Computed values

Formula; Symmetry; Method; Remark; Result
CsSb₅S₈; Cm; r2SCAN+rVV10; -; "elastic shear modulus 12 GPa; modulus of elasticity 30 GPa"
Mg4VO5; I4/m; Boltzmann equation in r2SCAN; without scattering by spins; "lattice thermal conductivity anisotropy κ_max/κ_min at 300 K (r2SCAN) 1.05; minimum over directions of the r2SCAN lattice thermal conductivity (LTC) at 300 K 32.92 W m-1 K-1; mean κ_lat at T = 300 K obtained by solving the phonon Boltzmann equation with r2SCAN force constants 33.42 W m-1 K-1"